crystal  symmetry  system  theory  remark  E_f(q = +3, EF = E_VBM) [eV]  E_f(q = +2, EF = E_VBM) [eV]  E_f(q = +1, EF = E_VBM) [eV]  E_f(q = 0, EF = E_VBM) [eV]  E_f(q = -1, EF = E_VBM) [eV]  E_f(q = -2, EF = E_VBM) [eV]
Ge4Se3S  #2  Ge-site Ta, an ordered alloy, on the 2i site with 1 S + 2 Se neighbours at a mean 2.53 Å, in the growth that favours it most, with chemical potentials relative to the elements of -2.44 eV for Ta and 0 eV for Ge  r2SCAN+rVV10 with HSE06 band edges  not checked against measurements  2.07  2.15  2.52  3.18  4.16  5.43